Compound; Symmetry; Method; Shear modulus G [GPa]; Elastic modulus (E) [GPa]
Ba6In5N; R-3c; r2SCAN+rVV10; 15; 38